First-principles data

[VO(O$_2$)(OH)$_2$]− in water, roughly square pyramidal, singlet, ligand bound by 2 O; ligand, in any protonation state: peroxide by B3LYP-D4/C-PCM with no outer waters => bond distance R(V–O) to the ligand 1.858 Å, V–O bond length for the oxo ligand 1.599 Å, V–O(hydroxide) bond distance 1.825 Å
aqueous [VO(H3SiO4)(OH)(H2O)3]⁺, distorted octahedral, singlet, ligand bound by 1 O, protonated at O ×3; ligand, in any protonation state: silicate by B3LYP-D4/C-PCM with no outer waters => bond distance R(V–O) to the ligand 1.792 Å, V–O bond length for the oxo ligand 1.566 Å, V–O(hydroxide) bond distance 1.774 Å, shortest vanadium–water bond length 2.108 Å, d$_{max}$(V–OH2) 2.342 Å
aqueous [VO(H3SiO4)(OH)2], tetrahedral, singlet, ligand bound by 1 O, protonated at O ×3; ligand, in any protonation state: silicate by B3LYP-D4/C-PCM with no outer waters => bond distance R(V–O) to the ligand 1.775 Å, V–O bond length for the oxo ligand 1.574 Å, V–O(hydroxide) bond distance 1.768 Å